Simulation summary

## BaIr2In9(0001) slab [P6/mmm], outermost layer Ba (out of BaIr2In3), subsurface 6 In
r2SCAN results
work function: 2.39 eV

## La2Te4O11(201) slab [C2/c], outermost layer O, subsurface Te, from the bulk band edges
r2SCAN results
CBM depth below vacuum: 2.40 eV